Calculated properties

PBEsol predicts that the band of the N-H stretch of NH bonded to two Si (one mode per cell) at the reacting site before the step N-HfCl3* + NH3 → N-HfCl2(NH2)* + HCl (earlier: HfCl4 binds at N-H and loses Cl as HCl) on β-Si3N4(0001) with 6.0 NH2 and 6.0 NH per nm² (1.5 nm² cell) (remark: such values missed their lab check in r2SCAN+rVV10) has a harmonic vibrational frequency of 3383 cm⁻¹.
r2SCAN+rVV10 predicts that a gain peak (mostly the scissor of NH2 bonded to Hf) in the infrared difference spectrum (after less before, reacting groups only, field normal to the surface, 20 cm-1 line width) of the step O-HfCl3* + NH3 → O-HfCl2(NH2)* + HCl (earlier: HfCl4 binds at O-H and loses Cl as HCl) on α-cristobalite SiO$_2$(101) with a single-silanol density of 4.9 nm⁻² (computational cell 1.6 nm² in area) (remark: such values missed their lab check in r2SCAN+rVV10; the product may have lower forms) has a harmonic vibrational frequency of 1537 cm⁻¹.
r2SCAN+rVV10 predicts that a gain peak (mostly the O-H stretch of OH bonded to Hf and Si) in the infrared difference spectrum (after less before, reacting groups only, field normal to the surface, 20 cm-1 line width) of the step O-H* + HfCl4 → O-HfCl3* + HCl on 2×1-reconstructed (100) face of silicon with each row consisting of identically oriented OH–Si–Si–H dimers (computational cell 1.2 nm² in area) (remark: the product may have lower forms) has a harmonic vibrational frequency of 3684 cm⁻¹.
RPBE at r2SCAN's lattice gives a C-for-O substitution adjacent to a C-for-Al substitution in sapphire (aluminum oxide) (charge +3, C1 symmetry, local vibrational mode: the 3rd highest of 4, shared by the defect's C and C) (remark: its lab check passed, but had no case like this; the structure may be metastable in r2SCAN) a harmonic frequency of 982 cm⁻¹.
HSE06 at r2SCAN's lattice gives a N-for-O substitution adjacent to a Mg-for-Hf substitution in baddeleyite-type hafnia (charge 0, at a 3-fold site of O, C1 symmetry, local vibrational mode: the only one, mainly a stretch of O-N) (remark: its lab check passed, but had no case like this) a harmonic frequency of 1118 cm⁻¹.